{"compound": "reconstructed a-InGaZnO4 surface with OH, further modified with 3.4 HCl per nm²", "system": "recoil ejection of Cl from the surface, outermost Cl coordinated to 1 Zn of the surface, one run after a 5.656 eV kick straight out along the normal, lateral cell area 1.16 nm², 0 K", "method": "r²SCAN molecular dynamics", "remark": "the fragment may still share charge with the slab where its flight was stopped; a learned potential made the glass", "Cl restoring force (t = 89.8 fs) [eV/Å]": 0.54}
{"compound": "rearranged form of amorphous Al2O3 with OH, then modified (added HCl: 3.6 per nm²)", "system": "recoil ejection of Cl from the surface, kick along the outward normal to the Cl atom, which has no covalent bonds to the surface and is outermost, 1.11 nm² cell at 0 K, one trajectory after a recoil of 6.957 eV", "method": "r²SCAN molecular dynamics", "remark": "a learned potential made the glass", "Cl restoring force (t = 8.68 fs) [eV/Å]": 1.12, "Cl restoring force (t = 17.68 fs) [eV/Å]": 1.35, "Cl restoring force (t = 26.68 fs) [eV/Å]": 1.30, "Cl restoring force (t = 35.68 fs) [eV/Å]": 1.21, "Cl restoring force (t = 46.18 fs) [eV/Å]": 1.15, "Cl restoring force (t = 56.68 fs) [eV/Å]": 1.00}
{"compound": "initially bare NiAl(110), then modified (added Cl: 8.7 per nm²)", "system": "recoil ejection of Cl from the surface, kick along the outward normal to the Cl atom, which has 1 Cl-Ni and 2 Cl-Al bonds to the surface and is outermost, 0.92 nm² cell at 0 K, one trajectory after a recoil of 3.829 eV", "method": "r²SCAN molecular dynamics", "remark": "the fragment may still share charge with the slab where its flight was stopped", "Cl restoring force (t = 13.2 fs) [eV/Å]": 1.64, "Cl restoring force (t = 24.57 fs) [eV/Å]": 1.53, "Cl restoring force (t = 40.43 fs) [eV/Å]": 1.18, "Cl restoring force (t = 55.98 fs) [eV/Å]": 0.90, "Cl restoring force (t = 78.04 fs) [eV/Å]": 0.54, "Cl restoring force (t = 101.41 fs) [eV/Å]": 0.27}
{"compound": "amorphous HfO2 slab, bare before 0.8 HCl per nm² were added", "system": "recoil ejection of Cl from the surface, outermost Cl coordinated to 1 Hf of the surface, one run after a 6.135 eV kick straight out along the normal, lateral cell area 1.19 nm², 0 K", "method": "r²SCAN molecular dynamics", "remark": "a learned potential made the glass", "Cl restoring force (t = 10.3 fs) [eV/Å]": 2.22, "Cl restoring force (t = 19.3 fs) [eV/Å]": 1.96, "Cl restoring force (t = 29.8 fs) [eV/Å]": 1.49, "Cl restoring force (t = 41.8 fs) [eV/Å]": 1.11, "Cl restoring force (t = 55.3 fs) [eV/Å]": 0.81, "Cl restoring force (t = 70.3 fs) [eV/Å]": 0.55}